{"compound": "wurtzite GaN", "space_group": "P63mc", "system": "Zn on Ga's site next to a vacancy of N, in its lowest form at each charge", "method": "r2SCAN", "remark": "not checked against measurements", "V_rel (q = 0) [Å³]": -1.6, "slope of the defect formation energy versus biaxial strain in the (001) plane (tensile positive) for charge state 0 [meV/%]": 42, "strain derivative of the defect formation energy under uniaxial tension along [100], charge state 0 [meV/%]": 14}
{"compound": "4H-carborundum", "system": "Si_{C}–O_{i} center, lowest-energy configuration for each charge state", "method": "DD-r2SCAN", "remark": "not checked against measurements", "V_rel (q = 0) [Å³]": 22.8, "slope of the defect formation energy versus biaxial strain in the (001) plane (tensile positive) for charge state 0 [meV/%]": -659, "minimum ∂E_form/∂ε over orientations, uniaxial tension along [100] with lateral relaxation, charge state 0 [meV/%]": -326, "strain sensitivity of the defect formation energy under [100] uniaxial tensile stress, signed maximum over orientations (q = 0) [meV/%]": -179}
{"compound": "monoclinic hafnium(IV) oxide", "space_group": "P21/c, #14", "system": "Mg_{Hf}–Sc_{Hf} center, lowest-energy configuration for each charge state", "method": "DD-r2SCAN", "remark": "the pair may not be bound; not checked against measurements", "relaxation volume in charge state -3 with the Fermi level at the valence band maximum [Å³]": 5.5, "Ω_rel for q = -3 with E_F at the conduction-band minimum [Å³]": 1.8, "change in formation energy per unit tensile biaxial strain in the (001) plane for charge state -3 with the Fermi level at the valence band maximum [meV/%]": -94, "strain sensitivity of the charged-state formation energy at the VBM, q = -3, uniaxial tensile stress along [100], signed per unit tensile strain [meV/%]": -150}
{"compound": "corundum (aluminum(III) oxide)", "system": "Sc_{Al}, lowest-energy configuration for each charge state", "method": "DD-r2SCAN", "remark": "not checked against measurements", "relaxation volume in charge state -1 with the Fermi level at the valence band maximum [Å³]": 10.7, "Ω_rel for q = -1 with E_F at the conduction-band minimum [Å³]": 2.6}